First-principles data

r²SCAN predicts that PdCuTe4 [P2/m] has an average distance between Te and its 3 nearest neighbours of 2.720 Å.